First-principles data

BaScAu [P4/nmm], (100) surface, 14.5 Å film / DFT-PBEsol / DOS near E_F (about ±0.2 eV): 1.491 states/eV per atom